First-principles data

| Crystal | Space group | Functional | Result |
|---|---|---|---|
| AgCu$_{4}$Sb | F$\bar{4}$3m | DFT (r2SCAN) | Cu–Cu nearest-neighbor distance 2.47 Å; minimum Cu–Ag interatomic distance 2.91 Å; minimum Cu–Sb interatomic distance 2.91 Å |
| PtRh$_{3}$Sr$_{2}$ | R$\bar{3}$m | DFT (r2SCAN) | Rh–Rh nearest-neighbor distance 2.72 Å; minimum Rh–Pt interatomic distance 2.74 Å; minimum Sr–Pt interatomic distance 3.19 Å |
| RhGaCa$_{2}$O$_{6}$ | P2$_{1}$/c | DFT (r2SCAN) | minimum Rh–O interatomic distance 1.95 Å; minimum Ga–O interatomic distance 1.96 Å; minimum Ca–O interatomic distance 2.30 Å |
| Al$_{2}$Ag$_{4}$MgY | R$\bar{3}$m | DFT (r2SCAN) | minimum Mg–Ag interatomic distance 2.65 Å; minimum Ag–Al interatomic distance 2.70 Å; minimum Y–Ag interatomic distance 3.03 Å |
| Na2TbPuTe4 | P2/m | r2SCAN+rVV10 | minimum Tb–Te interatomic distance 3.09 Å; minimum Pu–Te interatomic distance 3.13 Å; minimum Na–Te interatomic distance 3.20 Å |
| NiCuF$_{4}$ | Cmmm | r2SCAN+U | minimum Cu–F interatomic distance 1.91 Å; minimum Ni–F interatomic distance 1.96 Å |
| In$_{2}$Au$_{2}$Sr | P4/nmm | DFT (r2SCAN) | minimum Au–In interatomic distance 2.70 Å; minimum Sr–In interatomic distance 3.59 Å |
| MgRh3B | P63/mmc | DFT (r2SCAN) | minimum Rh–B interatomic distance 2.07 Å; minimum Mg–Rh interatomic distance 2.81 Å |
| EuNpO4 | C2/c | DFT (r2SCAN) | minimum Np–O interatomic distance 1.98 Å; minimum Eu–O interatomic distance 2.38 Å |
| Pt$_{12}$Mg$_{3}$Ge | P4/mmm | DFT (r2SCAN) | minimum Mg–Pt interatomic distance 2.77 Å; minimum Pt–Ge interatomic distance 2.77 Å; Pt–Pt nearest-neighbor distance 2.77 Å |
| CrSeCl | P3m1 | r2SCAN+rVV10 | minimum Cr–Se interatomic distance 2.46 Å; minimum Cr–Cl interatomic distance 2.49 Å |
| MgPt4In3 | I4/mmm | DFT (r2SCAN) | minimum Pt–In interatomic distance 2.81 Å; minimum Mg–Pt interatomic distance 2.83 Å |
| RaSr2MgSi2O8 | P-3m1 | DFT (r2SCAN) | minimum Si–O interatomic distance 1.61 Å; minimum Mg–O interatomic distance 2.08 Å; minimum Sr–O interatomic distance 2.43 Å; minimum Ra–O interatomic distance 2.86 Å |
| Al$_{9}$ZnMg$_{2}$ | P4/mmm | DFT (r2SCAN) | Al–Al nearest-neighbor distance 2.82 Å; minimum Zn–Al interatomic distance 2.82 Å; minimum Mg–Al interatomic distance 2.87 Å |
| Zn$_{2}$Pd$_{4}$HfMg | P4/mmm | DFT (r2SCAN) | minimum Mg–Pd interatomic distance 2.70 Å; minimum Pd–Zn interatomic distance 2.70 Å; minimum Hf–Pd interatomic distance 2.73 Å |
| In$_{2}$NbTi$_{3}$C$_{2}$ | P3m1 | DFT (r2SCAN) | minimum Ti–C interatomic distance 2.11 Å; minimum Nb–C interatomic distance 2.21 Å; minimum Ti–In interatomic distance 3.01 Å |